Simulation summary

Co3Pt (Pm-3m)
functional: r²SCAN
rigidity modulus: 101 GPa
Young's modulus E: 260 GPa

orthorhombic TiW2Re (Pmma)
functional: r²SCAN
rigidity modulus: 129 GPa
Young's modulus E: 334 GPa